VZrN2 (P4/mmm) / v2-sregTM / total magnetic moment per atom 0.48 μ_B/atom
CrSeBr (P3m1) / r2SCAN+rVV10 / total magnetic moment per atom 1.00 μ_B/atom
Fe4VTi3(110) (P4/mmm), d_slab = 10.2 Å / DFT-PBEsol / total magnetic moment per atom 0.00 μ_B/atom
Zn2NiCo(110) (Fm-3m), d_slab = 6.0 Å / DFT-PBEsol / total magnetic moment per atom 0.20 μ_B/atom
MoMnGaC (P-3m1), (11-20) surface, 4.4 Å film / DFT-r2SCAN / total magnetic moment per atom 0.72 μ_B/atom
CuPd8, (110) slab, thickness ≈ 12 Å, indexed as {100} in the underlying cubic cell, Ni substituted for the outermost Pd / DFT-r2SCAN / total magnetic moment per atom 0.45 μ_B/atom
In4MnMgSe3S5 (Cm) / DFT-HSE06 / total magnetic moment per atom 0.36 μ_B/atom
NbRh, (001) film, about 11 Å thick, with V for the outermost Nb / HISS / total magnetic moment per atom 0.44 μ_B/atom
Fe3VTa2 (P63/mmc) / PBEsol+SOC / total magnetic moment per atom 0.36 μ_B/atom
Al3Fe2Mn(101) (P4/mmm), d_slab = 10.8 Å / DFT-PBEsol (remark: doubtful) / total magnetic moment per atom 0.63 μ_B/atom
L12 PdCo3(111), d_slab = 6.2 Å / DFT-PBEsol / total magnetic moment per atom 1.36 μ_B/atom
YZn2Ga, (10-10) film, about 7 Å thick (on the ordered crystal's own axes), with Gd for the outermost Y / DFT-r2SCAN / total magnetic moment per atom 0.93 μ_B/atom